According to HSE, Ta at the Zr position (TaZr) in zircon-type ZrSiO$_4$ has a nearest-neighbour Ta–O distance, charge state +1 of 2.05 Å, a displacement of Ta from the lattice site in charge state +1 of 0.00 Å, a nearest-neighbour Ta–O distance, charge state 0 of 2.13 Å, a displacement of Ta from the lattice site in charge state 0 of 0.00 Å, a nearest-neighbour Ta–O distance, charge state -1 of 2.12 Å and a displacement of Ta from the lattice site in charge state -1 of 0.19 Å.